Computed values

Q: What does r2SCAN meta-GGA give for the (111) surface of Mn3Ga (space group I4/mmm)?
A: The surface energy per unit area is 1.6 J/m^2.

Task: estimate the r2SCAN meta-GGA result for Ca2FeCr2TiO8 (space group Pmn21).
Answer: volume 10 Å³/atom